Relaxed structures from a DFT study of these cases:
- the etch step (*Si)2(*SiI)SiI + F(g) → (*Si)2SiIF + *SiI• (F• breaking the Si-Si dimer bond) on Si(100)-(2×1), with one I on each dimer atom
- the etch step F(g) → F (on its neighbour Si), with none of the surface's bonds parted (the first reaction of F• near the Si-Si dimer bond of (*Si)2(*SiI)SiI) on Si(100)-(2×1), with one I on each dimer atom

They can include metastable forms and reference structures, such as a clean host or a free molecule. Learned potentials proposed many of the starting structures, and made any amorphous part.

A slab (FH16I8Si56, net moment 1 μB), relaxed in r2SCAN+rVV10 with the first 32 atoms held:
81
Lattice="10.8715 0 0 0 10.8715 0 0 0 27.5" pbc="T T F"
H 0.806 0.806 6.005
H 6.239 0.804 6
H 1.912 1.912 6.005
H 7.35 1.914 6
H 3.524 3.524 6.005
H 8.957 3.522 6
H 4.63 4.63 6.005
H 10.068 4.632 6
H 0.804 6.239 6
H 6.242 6.242 6.005
H 7.348 7.348 6.005
H 1.914 7.35 6
H 3.522 8.957 6
H 8.959 8.959 6.005
H 4.632 10.068 6
H 10.066 10.066 6.005
Si 0 0 6.928
Si 5.436 0 6.928
Si 2.718 2.718 6.928
Si 8.154 2.718 6.928
Si 0 5.436 6.928
Si 5.436 5.436 6.928
Si 2.718 8.154 6.928
Si 8.154 8.154 6.928
Si 4.077 1.359 8.287
Si 9.513 1.359 8.287
Si 1.359 4.077 8.287
Si 6.795 4.077 8.287
Si 4.077 6.795 8.287
Si 9.513 6.795 8.287
Si 1.359 9.513 8.287
Si 6.795 9.513 8.287
Si 8.139 0.022 9.631
Si 8.174 5.412 9.634
Si 2.697 5.462 9.635
Si 5.408 8.179 9.649
Si 2.737 10.85 9.64
Si 5.45 2.697 9.653
Si 10.854 2.739 9.652
Si 0.028 8.127 9.654
Si 1.371 1.356 10.932
Si 4.055 4.084 10.927
Si 6.79 6.783 10.91
Si 9.519 9.524 10.918
Si 6.798 1.337 11.066
Si 9.512 4.089 11.075
Si 1.382 6.792 11.091
Si 4.055 9.514 11.085
Si 5.414 5.446 12.239
Si 8.153 8.152 12.208
Si 0.01 0.01 12.258
Si 2.713 2.72 12.267
Si 8.143 2.716 12.445
Si 0.021 5.429 12.48
Si 2.713 8.17 12.522
Si 5.438 10.853 12.469
Si 9.55 1.295 13.702
Si 4.087 1.47 13.71
Si 6.72 4.136 13.679
Si 9.499 6.916 13.674
Si 6.825 9.379 13.705
Si 1.382 3.962 13.773
Si 4.152 6.735 13.765
Si 1.279 9.602 13.787
Si 7.758 5.884 14.8
Si 8.569 10.388 14.847
Si 3.172 4.939 14.915
Si 0.449 2.119 14.999
Si 4.945 3.302 14.992
Si 6.034 7.531 14.986
Si 10.299 8.732 14.994
Si 2.42 0.711 15.146
I 3.178 9.414 16.239
F 2.892 1.539 16.475
I 8.816 4.961 16.801
I 7.512 0.28 16.912
I 2.284 5.596 17.103
I 0.035 2.11 17.443
I 5.386 3.221 17.413
I 10.49 8.468 17.43
I 5.895 7.589 17.464

A slab (FH16I8Si56), relaxed in r2SCAN+rVV10 with the first 32 atoms held:
81
Lattice="10.8715 0 0 0 10.8715 0 0 0 27.5" pbc="T T F"
H 0.806 0.806 6.005
H 6.239 0.804 6
H 1.912 1.912 6.005
H 7.35 1.914 6
H 3.524 3.524 6.005
H 8.957 3.522 6
H 4.63 4.63 6.005
H 10.068 4.632 6
H 0.804 6.239 6
H 6.242 6.242 6.005
H 7.348 7.348 6.005
H 1.914 7.35 6
H 3.522 8.957 6
H 8.959 8.959 6.005
H 4.632 10.068 6
H 10.066 10.066 6.005
Si 0 0 6.928
Si 5.436 0 6.928
Si 2.718 2.718 6.928
Si 8.154 2.718 6.928
Si 0 5.436 6.928
Si 5.436 5.436 6.928
Si 2.718 8.154 6.928
Si 8.154 8.154 6.928
Si 4.077 1.359 8.287
Si 9.513 1.359 8.287
Si 1.359 4.077 8.287
Si 6.795 4.077 8.287
Si 4.077 6.795 8.287
Si 9.513 6.795 8.287
Si 1.359 9.513 8.287
Si 6.795 9.513 8.287
Si 5.46 2.694 9.633
Si 10.844 2.738 9.649
Si 8.173 5.415 9.644
Si 0.024 8.13 9.64
Si 5.415 8.181 9.649
Si 2.738 10.852 9.644
Si 8.134 0.02 9.663
Si 2.691 5.462 9.656
Si 1.348 1.347 10.922
Si 4.087 4.067 10.908
Si 6.806 6.806 10.922
Si 9.527 9.498 10.931
Si 6.783 1.371 11.085
Si 9.498 4.073 11.08
Si 1.345 6.809 11.091
Si 4.081 9.528 11.08
Si 2.735 2.691 12.217
Si 5.462 5.419 12.218
Si 8.178 8.142 12.269
Si 0.011 10.847 12.269
Si 5.426 0.025 12.512
Si 8.128 2.728 12.512
Si 10.855 5.422 12.488
Si 2.731 8.171 12.488
Si 9.546 1.259 13.716
Si 1.452 3.999 13.653
Si 4.155 6.702 13.654
Si 6.894 9.48 13.716
Si 4.012 1.473 13.765
Si 6.681 4.142 13.765
Si 9.441 6.83 13.782
Si 1.323 9.584 13.782
Si 0.452 2.265 14.851
Si 5.888 7.702 14.851
Si 2.165 0.591 15.005
Si 4.76 3.393 14.95
Si 7.562 5.989 15.005
Si 10.414 8.611 15
Si 8.706 10.319 15.011
Si 2.917 5.237 15.062
F 1.726 6.426 15.145
I 10.448 3.194 16.933
I 4.959 8.578 16.933
I 5.775 2.376 16.962
I 0.152 8.001 17.289
I 2.398 0.403 17.445
I 7.75 5.754 17.445
I 8.347 10.679 17.409
I 3.045 5.109 17.568

A slab (FH16I8Si56, net moment 1 μB), relaxed in r2SCAN+rVV10 with the first 32 atoms held:
81
Lattice="10.8715 0 0 0 10.8715 0 0 0 27.5" pbc="T T F"
H 0.806 0.806 6.005
H 6.239 0.804 6
H 1.912 1.912 6.005
H 7.35 1.914 6
H 3.524 3.524 6.005
H 8.957 3.522 6
H 4.63 4.63 6.005
H 10.068 4.632 6
H 0.804 6.239 6
H 6.242 6.242 6.005
H 7.348 7.348 6.005
H 1.914 7.35 6
H 3.522 8.957 6
H 8.959 8.959 6.005
H 4.632 10.068 6
H 10.066 10.066 6.005
Si 0 0 6.928
Si 5.436 0 6.928
Si 2.718 2.718 6.928
Si 8.154 2.718 6.928
Si 0 5.436 6.928
Si 5.436 5.436 6.928
Si 2.718 8.154 6.928
Si 8.154 8.154 6.928
Si 4.077 1.359 8.287
Si 9.513 1.359 8.287
Si 1.359 4.077 8.287
Si 6.795 4.077 8.287
Si 4.077 6.795 8.287
Si 9.513 6.795 8.287
Si 1.359 9.513 8.287
Si 6.795 9.513 8.287
Si 8.131 0.023 9.634
Si 8.175 5.413 9.635
Si 2.699 5.455 9.634
Si 2.741 10.85 9.635
Si 5.46 2.694 9.654
Si 10.848 2.741 9.652
Si 0.023 8.13 9.652
Si 5.412 8.178 9.65
Si 1.368 1.353 10.918
Si 4.07 4.083 10.923
Si 6.797 6.784 10.916
Si 9.503 9.521 10.918
Si 6.807 1.347 11.085
Si 9.498 4.084 11.082
Si 1.373 6.782 11.077
Si 4.071 9.528 11.081
Si -0.001 0.002 12.235
Si 2.718 2.717 12.242
Si 5.437 5.434 12.243
Si 8.146 8.155 12.231
Si 5.438 0.005 12.49
Si 8.15 2.716 12.49
Si 0.004 5.429 12.472
Si 2.727 8.151 12.471
Si 9.617 1.317 13.731
Si 4.037 1.463 13.734
Si 1.404 3.983 13.725
Si 6.696 4.119 13.736
Si 4.173 6.752 13.724
Si 9.461 6.877 13.7
Si 6.836 9.41 13.731
Si 1.282 9.561 13.704
Si 2.27 0.451 14.866
Si 3.147 5.011 14.88
Si 7.706 5.887 14.87
Si 10.322 8.704 14.932
Si 8.611 10.415 14.863
Si 0.572 2.155 15.001
Si 4.852 3.306 15.004
Si 5.999 7.582 15.001
I 2.19 5.905 16.949
I 7.717 0.424 16.974
I 8.644 5.051 16.967
I 3.128 10.4 16.961
I 0.36 2.358 17.44
I 5.078 3.093 17.443
I 5.764 7.767 17.439
I 10.43 8.514 17.442
F 0.365 7.175 18.93

A slab (FH16I8Si56), relaxed in r2SCAN+rVV10 with the first 32 atoms held:
81
Lattice="10.8715 0 0 0 10.8715 0 0 0 25" pbc="T T F"
H 0.806 0.806 6.005
H 6.239 0.804 6
H 1.912 1.912 6.005
H 7.35 1.914 6
H 3.524 3.524 6.005
H 8.957 3.522 6
H 4.63 4.63 6.005
H 10.068 4.632 6
H 0.804 6.239 6
H 6.242 6.242 6.005
H 7.348 7.348 6.005
H 1.914 7.35 6
H 3.522 8.957 6
H 8.959 8.959 6.005
H 4.632 10.068 6
H 10.066 10.066 6.005
Si 0 0 6.928
Si 5.436 0 6.928
Si 2.718 2.718 6.928
Si 8.154 2.718 6.928
Si 0 5.436 6.928
Si 5.436 5.436 6.928
Si 2.718 8.154 6.928
Si 8.154 8.154 6.928
Si 4.077 1.359 8.287
Si 9.513 1.359 8.287
Si 1.359 4.077 8.287
Si 6.795 4.077 8.287
Si 4.077 6.795 8.287
Si 9.513 6.795 8.287
Si 1.359 9.513 8.287
Si 6.795 9.513 8.287
Si 8.132 0.022 9.633
Si 8.158 5.421 9.624
Si 2.701 5.452 9.646
Si 0.023 8.131 9.646
Si 2.732 10.867 9.624
Si 5.459 2.694 9.657
Si 10.869 2.735 9.655
Si 5.419 8.156 9.655
Si 4.075 4.079 10.944
Si 9.507 9.518 10.916
Si 1.412 1.379 10.956
Si 9.497 4.099 11.032
Si 6.775 6.742 10.956
Si 4.055 9.528 11.032
Si 6.807 1.346 11.082
Si 1.365 6.789 11.077
Si 0.023 -0.001 12.223
Si 8.154 8.13 12.223
Si 2.772 2.731 12.326
Si 5.423 5.381 12.326
Si 8.175 2.743 12.438
Si 10.829 5.449 12.445
Si 2.704 8.196 12.444
Si 5.41 10.85 12.438
Si 9.628 1.344 13.664
Si 1.326 4.003 13.698
Si 4.151 6.827 13.698
Si 9.449 6.886 13.741
Si 6.81 9.398 13.664
Si 1.268 9.576 13.741
Si 4.106 1.407 13.796
Si 6.747 4.048 13.796
Si 8.594 10.432 14.718
Si 2.279 0.464 14.889
Si 2.838 5.316 14.858
Si 7.69 5.875 14.888
Si 0.562 2.157 14.982
Si 5.997 7.591 14.982
Si 10.274 8.752 14.979
Si 5.729 2.425 15.271
F 3.946 4.206 15.265
I 7.58 0.574 16.769
I 1.917 6.236 16.898
I 8.557 5.114 17.049
I 3.04 10.468 17.049
I 0.302 2.43 17.414
I 5.723 7.851 17.414
I 10.25 8.777 17.462
I 5.135 3.022 17.65

A slab (FH16I8Si56, net moment 1 μB), relaxed in r2SCAN+rVV10 with the first 32 atoms held:
81
Lattice="10.8715 0 0 0 10.8715 0 0 0 25" pbc="T T F"
H 0.806 0.806 6.005
H 6.239 0.804 6
H 1.912 1.912 6.005
H 7.35 1.914 6
H 3.524 3.524 6.005
H 8.957 3.522 6
H 4.63 4.63 6.005
H 10.068 4.632 6
H 0.804 6.239 6
H 6.242 6.242 6.005
H 7.348 7.348 6.005
H 1.914 7.35 6
H 3.522 8.957 6
H 8.959 8.959 6.005
H 4.632 10.068 6
H 10.066 10.066 6.005
Si 0 0 6.928
Si 5.436 0 6.928
Si 2.718 2.718 6.928
Si 8.154 2.718 6.928
Si 0 5.436 6.928
Si 5.436 5.436 6.928
Si 2.718 8.154 6.928
Si 8.154 8.154 6.928
Si 4.077 1.359 8.287
Si 9.513 1.359 8.287
Si 1.359 4.077 8.287
Si 6.795 4.077 8.287
Si 4.077 6.795 8.287
Si 9.513 6.795 8.287
Si 1.359 9.513 8.287
Si 6.795 9.513 8.287
Si 8.132 0.021 9.631
Si 8.156 5.423 9.63
Si 2.698 5.455 9.641
Si 0.022 8.132 9.649
Si 2.731 10.869 9.63
Si 5.46 2.694 9.659
Si 10.87 2.734 9.653
Si 5.42 8.155 9.653
Si 4.07 4.084 10.936
Si 9.505 9.521 10.917
Si 1.402 1.378 10.965
Si 9.5 4.092 11.029
Si 6.776 6.752 10.965
Si 4.062 9.525 11.029
Si 6.811 1.342 11.081
Si 1.366 6.787 11.076
Si 0.007 0.004 12.235
Si 8.149 8.147 12.235
Si 2.764 2.747 12.323
Si 5.407 5.39 12.323
Si 8.185 2.734 12.438
Si 10.827 5.446 12.44
Si 2.707 8.198 12.44
Si 5.419 10.84 12.438
Si 9.616 1.332 13.701
Si 1.315 4.007 13.711
Si 4.146 6.838 13.711
Si 9.453 6.889 13.728
Si 6.821 9.41 13.701
Si 1.265 9.572 13.728
Si 4.11 1.416 13.76
Si 6.738 4.043 13.759
Si 8.599 10.427 14.802
Si 2.293 0.456 14.868
Si 2.84 5.313 14.872
Si 7.697 5.861 14.868
Si 0.57 2.148 14.996
Si 6.006 7.584 14.996
Si 10.291 8.734 14.986
Si 5.749 2.405 15.194
F 3.961 4.192 15.183
I 7.703 0.452 16.922
I 8.614 5.037 16.982
I 2.044 6.11 17.005
I 3.116 10.412 16.983
I 0.366 2.388 17.436
I 5.767 7.788 17.436
I 10.365 8.659 17.455
I 5.165 2.988 17.565

A slab (FH16I8Si56), relaxed in r2SCAN+rVV10 with the first 32 atoms held:
81
Lattice="10.8715 0 0 0 10.8715 0 0 0 25" pbc="T T F"
H 0.806 0.806 6.005
H 6.239 0.804 6
H 1.912 1.912 6.005
H 7.35 1.914 6
H 3.524 3.524 6.005
H 8.957 3.522 6
H 4.63 4.63 6.005
H 10.068 4.632 6
H 0.804 6.239 6
H 6.242 6.242 6.005
H 7.348 7.348 6.005
H 1.914 7.35 6
H 3.522 8.957 6
H 8.959 8.959 6.005
H 4.632 10.068 6
H 10.066 10.066 6.005
Si 0 0 6.928
Si 5.436 0 6.928
Si 2.718 2.718 6.928
Si 8.154 2.718 6.928
Si 0 5.436 6.928
Si 5.436 5.436 6.928
Si 2.718 8.154 6.928
Si 8.154 8.154 6.928
Si 4.077 1.359 8.287
Si 9.513 1.359 8.287
Si 1.359 4.077 8.287
Si 6.795 4.077 8.287
Si 4.077 6.795 8.287
Si 9.513 6.795 8.287
Si 1.359 9.513 8.287
Si 6.795 9.513 8.287
Si 2.727 0.003 9.634
Si 8.14 0.014 9.626
Si 0.01 2.736 9.638
Si 8.15 5.427 9.634
Si 2.689 5.465 9.649
Si 5.418 8.144 9.638
Si 5.452 2.702 9.652
Si 0.028 8.126 9.655
Si 4.063 4.091 10.941
Si 9.509 9.516 10.92
Si 1.42 1.417 10.973
Si 9.549 4.12 11.005
Si 6.736 6.734 10.973
Si 4.033 9.476 11.005
Si 6.809 1.345 11.051
Si 1.369 6.784 11.112
Si 0.023 0.022 12.197
Si 8.132 8.131 12.197
Si 8.215 2.754 12.349
Si 5.4 10.81 12.349
Si 2.763 2.797 12.358
Si 5.357 5.391 12.358
Si 10.854 5.422 12.487
Si 2.731 8.172 12.487
Si 9.625 1.374 13.617
Si 6.78 9.4 13.617
Si 4.058 1.324 13.671
Si 6.83 4.097 13.671
Si 9.422 6.888 13.697
Si 1.266 9.604 13.697
Si 1.388 4.035 13.859
Si 4.118 6.765 13.859
Si 8.578 10.447 14.55
F 1.252 6.901 14.836
Si 10.22 8.805 14.848
Si 2.255 0.467 14.889
Si 5.62 2.534 14.931
Si 7.687 5.899 14.888
Si 0.528 2.147 14.985
Si 6.006 7.626 14.985
Si 2.39 5.763 15.138
I 7.056 1.098 16.48
I 4.387 3.766 16.643
I 8.418 5.133 17.097
I 3.022 10.608 17.097
I 10.226 8.798 17.328
I 0.059 2.314 17.392
I 5.84 8.096 17.391
I 2.105 6.049 17.606

A slab (FH16I8Si56, net moment 1 μB), relaxed in r2SCAN+rVV10 with the first 32 atoms held:
81
Lattice="10.8715 0 0 0 10.8715 0 0 0 25" pbc="T T F"
H 0.806 0.806 6.005
H 6.239 0.804 6
H 1.912 1.912 6.005
H 7.35 1.914 6
H 3.524 3.524 6.005
H 8.957 3.522 6
H 4.63 4.63 6.005
H 10.068 4.632 6
H 0.804 6.239 6
H 6.242 6.242 6.005
H 7.348 7.348 6.005
H 1.914 7.35 6
H 3.522 8.957 6
H 8.959 8.959 6.005
H 4.632 10.068 6
H 10.066 10.066 6.005
Si 0 0 6.928
Si 5.436 0 6.928
Si 2.718 2.718 6.928
Si 8.154 2.718 6.928
Si 0 5.436 6.928
Si 5.436 5.436 6.928
Si 2.718 8.154 6.928
Si 8.154 8.154 6.928
Si 4.077 1.359 8.287
Si 9.513 1.359 8.287
Si 1.359 4.077 8.287
Si 6.795 4.077 8.287
Si 4.077 6.795 8.287
Si 9.513 6.795 8.287
Si 1.359 9.513 8.287
Si 6.795 9.513 8.287
Si 2.729 0.002 9.639
Si 8.138 0.015 9.631
Si 0.005 2.735 9.639
Si 8.152 5.424 9.639
Si 2.689 5.465 9.65
Si 5.418 8.149 9.639
Si 5.45 2.703 9.654
Si 0.03 8.124 9.655
Si 4.062 4.091 10.944
Si 9.512 9.513 10.917
Si 1.404 1.407 10.971
Si 9.54 4.105 11.014
Si 6.746 6.749 10.971
Si 4.049 9.485 11.014
Si 6.803 1.35 11.055
Si 1.368 6.786 11.111
Si 0.013 0.022 12.214
Si 8.132 8.14 12.214
Si 8.21 2.74 12.375
Si 2.752 2.794 12.359
Si 5.36 5.402 12.359
Si 5.413 10.815 12.375
Si 10.852 5.415 12.485
Si 2.739 8.173 12.485
Si 4.053 1.337 13.679
Si 9.599 1.339 13.651
Si 6.817 4.101 13.68
Si 9.432 6.882 13.7
Si 6.815 9.426 13.651
Si 1.271 9.593 13.7
Si 1.377 4.034 13.859
Si 4.119 6.776 13.859
Si 8.595 10.429 14.708
F 1.271 6.883 14.814
Si 2.242 0.473 14.901
Si 7.68 5.912 14.901
Si 10.24 8.785 14.855
Si 0.504 2.151 14.985
Si 5.569 2.584 14.955
Si 6.002 7.649 14.985
Si 2.407 5.746 15.16
I 6.905 1.249 16.581
I 4.269 3.884 16.583
I 8.356 5.172 17.132
I 2.982 10.669 17.131
I 10.244 8.781 17.34
I 0.022 2.346 17.386
I 5.807 8.133 17.386
I 2.043 6.11 17.623
